Simulation summary

formula & case & functional & remark & quadrupole coupling eQVzz/h of ⁹¹Zr [MHz] & net spin on the atom (in its Voronoi cell) [electrons] \\
\hline
monoclinic zirconia & N_O–C_O complex, charge 0, spin 1/2, on the O site with 4 Zr at a mean 2.21 Å and the O site with 3 Zr at a mean 2.09 Å, about C1 symmetry, nucleus: Zr with 5 O at 2.03 to 2.46 Å, 1 C at 2.13 Å and 1 N at 2.15 Å, 2.15 Å from the atom with the most spin & PBEsol on HSE06 geometries & this charge is never the stable one & -55.2 & 0.021 \\